ZnInGaO4 (space group R3m), P on In's site, ordered model, charge +2, no free-carrier scattering, 1e20 defects/cm³, 300 K, relaxation-time approximation by PBEsol (partly with r2SCAN force constants) + T-matrix and Boltzmann transport (remark: the same calculation in r2SCAN missed its lab check on dopants that give free carriers; the defect's scattering is probably a little low; the real, disordered material conducts heat much less well) => frequency below which phonons carry 50% of the heat 1.3 THz, phonon mean free path (MFP) at which cumulative κ reaches 50% of the total 250 nm
4H-carborundum, C-site F complexed with C-site P, 4H polytype, charge +1, C1 symmetry, atom: the defect's F, with 1 Si as neighbours by r²SCAN => on-site force constant along the stiffest axis (all other atoms fixed) 25.7 eV/Å², on-site IFC (intermediate axis, other atoms fixed) 3.79 eV/Å², on-site force constant along the softest direction (all other atoms fixed) 3.11 eV/Å²
solution-phase reaction H2O2 + Sc(OH)2(NHSc(OH)2(H2O))(H2O) → Sc(OH)2(OOH)(H2O) + Sc(OH)2(NH2)(H2O) (H2O solvent), purely implicit solvation in pure water, undissociated molecules at 1 M by ωB97M-V/SMD//B3LYP-D4 (remark: checked against only a few measurements) => ΔG at 25 °C -61.2 kJ mol⁻¹, ΔE_rxn (electronic) -57.2 kJ mol⁻¹
gaseous MoO2EtCl, name: chloro(ethyl)dioxomolybdenum by CCSD(T)//ωB97X-D3(BJ) (remark: not checked against measurements) => ionization energy without geometry relaxation 10.62 eV, ionization energy (adiabatic) 9.94 eV, vertical electron affinity 1.35 eV, EA_adiab 2.09 eV, anion vertical detachment energy 2.44 eV
In-site W with added H close to the a-Al2O3/a-In3GaZn2O8 interface, within non-crystalline In3GaZn2O8, 2.5 Å from interface no. 1 by HSE06 (remark: one site in one model; this method missed its lab check) => isotropic hyperfine coupling constant A_iso of the 183W nucleus with the most spin density, charge state +3 -65.9 MHz
tetragonal strontium titanium oxide (space group #140), missing Ti atom, charge -1, spin 1/2, about C1 symmetry, nucleus: Sr with 12 O at 2.49 to 2.90 Å, 2.49 Å from the atom with the most spin by HSE06 (remark: this charge is never the stable one; the state is in doubt; some of the distortion may be the host's own) => electric quadrupole coupling constant of strontium-87 22.9 MHz, asymmetry parameter of the electric-field-gradient (EFG) tensor 0.68, ∫(ρ↑ − ρ↓) dV over the atom's Voronoi cell -0.001 electrons, integrated d spin density inside the atomic PAW sphere -0.001 electrons
gaseous Zr(MeCp)(OtBu)3 by PBE0-D3(BJ) => shortest center-to-ligand Zr-C distance 2.549 Å, maximum Zr-C distance between the central atom and its ligands 2.579 Å, shortest center-to-ligand Zr-O distance 1.925 Å, maximum Zr-O distance between the central atom and its ligands 1.937 Å, q(Zr) of the central atom, IAO 1.51 e, QTAIM charge on the central Zr 2.51 e
formation of the OsO2F2⁺/O⁻ ion pair in electron collisions with free OsO3F2 molecules by r2SCAN-D4//ωB97X-D3(BJ) (remark: not checked against measurements) => thermochemical threshold at 0 K 12.74 eV
amorphous In-Ga-Zn oxide (In:Ga:Zn = 2:2:1), Ga atom (bonded to 4 O at 1.82 to 1.89 Å) (the lower in coupling of 2 such), defect-free, quenched sample 4 by HSE06 on r2SCAN geometries (remark: such values missed their lab check; a learned potential made the glass) => ⁷¹Ga quadrupole coupling constant (C_Q) 10.2 MHz
rutile-structured TiO2, (100) epilayer at 25% of the lattice-matching strain for WO2, SG C2 by PBEsol (remark: not checked against measurements; its symmetry isn't settled) => frequency of the lowest optical mode at Γ in the 24-atom cell without LO-TO splitting 10 cm-1, highest optical phonon frequency at q = 0 (24-atom cell, no non-analytical correction) 793 cm-1
amorphous Al2O3 on amorphous InGaZnO4, O atom (bonded to 1 H at 0.98 Å, 1 Ga at 1.91 Å and 1 Zn at 1.92 Å; bonded to the added H; 1.7 Å into the amorphous InGaZnO4 from the interface) at an O vacancy with added 2 H (charge +4; 1.8 Å into the amorphous InGaZnO4 from the interface) in a stack by r2SCAN ΔSCF on HSE06 geometries (remark: atoms' shifts narrowly missed their lab check; one small model of the interface; includes a wider rearrangement of the stack; atoms move off their sites; the passivant doesn't stay bonded at the defect; the defect has rebonded away from its first site) => O 1s core-electron binding energy shift (ΔCEBE), zeroed at the interior average of the amorphous InGaZnO4 film without the defect 2.73 eV
Y-Zn-Ga compound YZnGa (space group #194), cell and coordinates from the r²SCAN meta-GGA by PBEsol => specific Sharvin conductance, (0001) plane 0.262 ×10¹⁵ S/m², specific Sharvin conductance, (10-10) plane 0.402 ×10¹⁵ S/m², specific Sharvin conductance, (11-20) plane 0.416 ×10¹⁵ S/m², specific Sharvin conductance, (10-11) plane 0.403 ×10¹⁵ S/m²
rutile TiO2 with 1 Al for Ti and 1 Ta for Ti in 8 formula units, lowest arrangement found, (110) film at -2% biaxial strain, space group Cm, the ideal rutile cell's axes a ≤ b, single domain at 0 K and fixed strain by PBEsol (remark: the same calculation in r2SCAN+rVV10 missed its lab check; for one orientation of the dopants; the cell is polar, so this may be a frozen ferroelectric's response; r2SCAN+rVV10 missed a lab check of how strain shifts anatase's soft mode; undoped rutile TiO2 comes out much too soft) => out-of-plane polarization change ΔP_⊥ under a field of 1 MV/cm applied in the softer sense 8.91 μC/cm2, volumetric energy storage density (ESD) at 1 MV/cm across the film thickness in the softer bias polarity 4.59 J/cm³
Ge-doped wurtzite ZnO with Ge on 4.17% of cation sites and charge-compensating vacancies on 4.17% of cation sites, unstressed, disorder represented by a single Zn44Ge2O48 quasirandom cell by HSE06 (remark: not checked against measurements) => clamped static relative permittivity perpendicular to the c axis 8.29, static dielectric tensor component ε_33 at fixed strain 9.96
a-InGaO (In:Ga = 2:1), O atom (bonded to 4 In; 3.08 Å from the defect) at an O vacancy holding one H (charge +1; as H on metal; the missing O was bonded to 2 In and 1 Ga; nearest metals In at 1.9 Å, In at 2.1 Å, Ga at 2.6 Å, Ga at 3.1 Å and Ga at 3.3 Å) by HSE06 on r2SCAN geometries (remark: such values missed their lab check; a learned potential made the glass) => ¹⁷O quadrupolar coupling constant C_Q 1.82 MHz
gas-phase reaction Sc(nPr)3 → ScH(nPr)2 + propene by ωB97M-V//PBE0-D3(BJ) (remark: not checked against measurements; the saddle lies below the separated products) => H_TS − H_reactants at 298 K, single step 72.7 kJ mol⁻¹, one-step activation free energy at 298 K and 1 bar 71 kJ mol⁻¹, one-step activation free energy at 500 K and 1 bar 71 kJ mol⁻¹, one-step activation free energy at 700 K and 1 bar 72 kJ mol⁻¹